When In2Ga2AsN3 (Fmm2, No. 42) is calculated with PBEsol, the alloy formation enthalpy from the P-4m2 parent compounds InGaN2 and InGaAs2 is 157.8 meV/atom.